Computed values

rev-vdW-DF2 predicts that Pd(111) with Si at the transition state for inward diffusion (1.7 Si·nm⁻², surface ⇄ 2.15–4.3 Å subsurface, most stable sites) (remark: the saddle leads to a state with a displaced host atom) has a height of Si above the clean surface's top atoms of -0.91 Å, a distance from Si to the nearest Pd of 2.22 Å and a Bader charge of Si of 1.56 e.